BrCa2IO4Y2 in P4mm, no. 99 by SevenNet-0 (machine-learned potential) → volume 20.8 Å³ per atom
Ga7P5Sb2 in R3m, no. 160, -1.5% biaxial strain parallel to (10-10) by PBEsol → strain energy 4.462 meV per atom, mean in-plane normal stress in the tension-positive convention -2.177 GPa
Ni7Pt in Cmmm, no. 65, +2.4% biaxial strain parallel to (001) by PBEsol → magnetic moment per atom 0.60 μB/atom
AgCo9Cu2 in P-1, no. 2, -1% biaxial strain parallel to (001) by HSE06 → calculated E_gap 0.00 eV
Se6Ta2W in P-6m2, no. 187 by LDA → DOS within ~0.2 eV of E_F 0.560 states/eV per atom
MgPb2Se3 in Immm, no. 71 by DD-r2SCANH → calculated minimum direct band gap 1.767 eV
PbSe5Zn4 in I4/mmm, no. 139 by PBEsol → heat of formation -0.35 eV atom⁻¹
hanawaltite (Cl2Hg7O3), +2% biaxial strain parallel to (001) by PBEsol (remark: without LO-TO splitting) → highest optical phonon frequency at Γ 548 1/cm
CaCl6Ti in R-3, no. 148 by PBEsol → frequency of the lowest Γ-point optical mode (negative values denote imaginary frequencies) 82.06 1/cm, onset of the high-absorption region (α ≥ 10/μm) 2.230 eV, reflectivity at 589 nm 24.35 %, refractive index at 589 nm 2.942, imaginary refractive index (589 nm) 0.123, refractive index at 193 nm 1.884
Mn3Ta5 in P4/mmm, no. 123 by r2SCAN → density ρ 14.61 g/cm3, average nearest-neighbour interatomic distance 2.650 Å, a 3.081 Å, cell parameter along the c axis 12.80 Å, average of the 8 shortest interatomic distances from the Mn site 2.652 Å
Y4SeO2 in R-3m by PBEsol → DOS within ~0.2 eV of E_F 0.545 states/eV per atom, Hill shear modulus 51.47 GPa, modulus of elasticity (Hill average) 131.2 GPa, elastic tensor component C11 177.9 GPa, elastic tensor component C12 53.48 GPa, elastic tensor component C13 60.58 GPa
ordered Sc0.75In0.25N in Pm-3m, no. 221, +2% biaxial strain parallel to (001) by LAK → calculated E_gap 1.06 eV
Cu2FeNi8 in C2/m, no. 12 by r2SCAN → magnetic moment per atom 0.73 μB/atom
SnZr2 in P63/mmc, no. 194 by PET-MAD-S 1.6 (machine-learned potential) → heat of formation -0.55 eV atom⁻¹
AlB2N3 in Cm, no. 8, 3 GPa by r2SCAN+rVV10 → a 12.53 Å, unit-cell parameter b 2.620 Å, cell parameter along the c axis 7.328 Å, density ρ 2.848 g/cm3, average nearest-neighbour interatomic distance 1.501 Å, shortest bond length from Al to its first coordination sphere 1.753 Å
V3ZnN2 in P63/mmc by SevenNet-0 (machine-learned potential) → volume 10.8 Å³ per atom
AuInNi2 in P4/mmm, no. 123 by HSE06 (remark: doubtful: it includes the strain energy of another functional's geometry) → heat of formation -0.13 eV atom⁻¹
HfPt2Y in P4/mmm, no. 123 by PBEsol → bulk modulus K 144 GPa
AGS in R-3m, no. 166, +0.75% [11-20]/[1-100] shear strain by PBEsol+D3 (remark: doubtful) → electron effective mass 0.32 mₑ
Mo2Cr3 in I4/mmm by SevenNet-0 (machine-learned potential) → frequency of the lowest Γ-point optical mode (negative values denote imaginary frequencies) 61.99 1/cm
AgGa in Pm-3m, no. 221 by r2SCAN → DOS within ~0.2 eV of E_F 0.354 states/eV per atom, Fermi velocity averaged over the Fermi surface 11.77 10⁵ m/s
CoMnZn4 in Immm, no. 71 by MACE-MPA-0 (machine-learned potential) → heat of formation 0.00 eV atom⁻¹
KSe2Ta in P63/mmc, no. 194 by PBEsol → Hill shear modulus 43.03 GPa, modulus of elasticity (Hill average) 106.2 GPa, elastic tensor component C11 125.5 GPa, elastic tensor component C12 39.64 GPa, elastic tensor component C13 33.75 GPa
CuAu-type copper gallium disulfide by PBEsol → frequency of the lowest Γ-point optical mode (negative values denote imaginary frequencies) 82.71 1/cm